Computed values

formula & space group & theory & remark & result \\
\hline
stannic fluoride & #139 & r²SCAN & - & energy required to liberate one F₂ molecule 5.39 eV per molecule; mass loss as F₂ in the first decomposition step 9.8 % \\
lead aluminum fluoride (PbAlF₇) & #4 & r²SCAN & the crystal is unstable & energy required to liberate one F₂ molecule 1.35 eV per molecule \\